rev-vdW-DF2 predicts that an adatom of Ni on the Se face of free-standing Janus 2H-MoSSe monolayer (remark: not checked against measurements) has a formation enthalpy of the neutral defect with respect to fcc Ni of 1.96 eV. r2SCAN+rVV10 gives the Nb_Mo+C_S complex, two substituents on neighbouring sites, in isolated free-standing monolayer 2H-MoS2 (remark: a lower bound, as the guest's own compounds aren't counted; not checked against measurements) a formation energy when neutral (Mo-rich, with Nb from bcc Nb and C from graphite) of 2.10 eV and a formation energy when neutral (S-rich, with Nb from bcc Nb and C from graphite) of 0.71 eV. rev-vdW-DF2 gives Co on B's site in free-standing monolayer h-BN (remark: depends on the cell's size; a lower bound, as the guest's own compounds aren't counted; not checked against measurements) an E^f[D^0] at the B-rich limit, with hcp Co as the Co reservoir of 6.23 eV and an E^f[D^0] at the N-rich limit, with hcp Co as the Co reservoir of 3.68 eV. r2SCAN+rVV10 gives substitutional NO on the S site in freestanding single-layer 1T-HfS2 (remark: a lower bound, as the guest's own compounds aren't counted; not checked against measurements) a formation energy for q = 0, Hf-rich, with μ_N set by N2 gas and μ_O by O2 gas of -3.48 eV and a formation energy for q = 0, S-rich, with μ_N set by N2 gas and μ_O by O2 gas of -0.87 eV. rev-vdW-DF2 predicts that an extra Si atom at an interstitial site inside free-standing monolayer WSi2N4 (remark: the same atoms are lower as another defect; not checked against measurements) has a formation energy when neutral (from diamond-structure Si) of 8.54 eV. rev-vdW-DF2 predicts that Fe substituting for Hf in free-standing monolayer 1T-HfSe2 (remark: depends on the cell's size; not checked against measurements) has a formation energy when neutral (from bcc Fe and hcp Hf) of 4.49 eV. DFT-HSE06 gives OH on S's site in free-standing monolayer SnS (puckered) (remark: not checked against measurements) a formation energy when neutral (from O2 gas, H2 gas and α-S) of -0.54 eV. rev-vdW-DF2 predicts that OH2 on Se's site in free-standing monolayer 2H-WSe2 (remark: the same atoms are lower as another defect; not checked against measurements) has a formation energy when neutral (from O2 gas, H2 gas and solid Se) of 0.05 eV. rev-vdW-DF2 gives an adatom of F on free-standing monolayer GeSe (puckered) (remark: a carrier spreads over the cell; its spin or shape changed in this method; not checked against measurements) an uncharged-defect formation energy (μ from F2 gas) of -2.72 eV. r2SCAN+rVV10 predicts that Ca_W in free-standing monolayer 2H-WS2 (remark: a lower bound, as the guest's own compounds aren't counted; not checked against measurements) has an energy of formation when neutral, tungsten-rich, taking calcium from its fcc crystal of 2.61 eV and an energy of formation when neutral, sulfur-rich, taking calcium from its fcc crystal of 0.06 eV. rev-vdW-DF2 predicts that Ru_Te in free-standing monolayer 2H-MoTe2 (remark: not checked against measurements) has a ΔH_f of the neutral defect vs. hcp Ru and solid Te of 3.49 eV. r2SCAN+rVV10 predicts that an adatom of Cl on the S face of free-standing Janus 2H-WSSe monolayer (remark: not checked against measurements) has an uncharged-defect formation energy (μ from Cl2 gas) of 0.45 eV.